First-principles data

r2SCAN predicts that Zn3CaBa2O3S3 (space group R3, #146) (under biaxial strain of -1.5% in the (0001) plane) has a lowest zone-center optical phonon frequency (negative if imaginary) of 59.35 cm^-1, a mean electronic dielectric constant ε∞ of 4.610, a directionally averaged long-wavelength refractive index of 2.147 and a Δn (ne − no) of -0.192.
r2SCAN gives Al2Pd (space group Fm-3m, #225) a lattice parameter along the a axis of 5.903 Å, a calculated density of 5.179 g/cm3, a mean nearest-neighbour distance of 2.556 Å and an Al–neighbour distance averaged over the 4 closest atoms of 2.556 Å.
r2SCAN gives ZnPt2Cu (space group I-4m2, #119) an atomic volume of 14.0 A^3/atom.
r2SCAN predicts that Cu2Ca2Ge2C (space group C2/m, #12) has a calculated density of 4.953 g/cm3, a mean nearest-neighbour distance of 2.234 Å, a lattice parameter along the a axis of 10.74 Å, a b of 4.084 Å, a length of lattice vector c of 7.003 Å and a conventional unit cell angle β of 127.3 °.
r2SCAN predicts that Ru2HfSi2 (space group I4/mmm, #139) (remark: without LO-TO splitting) has a maximum zone-center phonon frequency (no LO-TO splitting) of 520 cm^-1.
PBEsol predicts that Al6CuRh (space group Fm-3m, #225) (remark: without LO-TO splitting) has a maximum zone-center phonon frequency (no LO-TO splitting) of 404 cm^-1.
r2SCAN predicts that ordered In0.2Ga0.4Al0.4P (space group I-4m2, #119) has a C13 of 62.28 GPa, a C33 of 131.1 GPa, a C44 of 63.23 GPa, a Poisson's ratio (Voigt–Reuss–Hill average) of 0.256, an empirically estimated Vickers hardness of 7.482 GPa and a polycrystalline longitudinal sound velocity of 6.480 km s⁻¹.
LDA gives CdRb2F2I2 (space group I4/mmm, #139) (under biaxial strain of -0.5% in the (001) plane) a calculated band gap of 2.22 eV.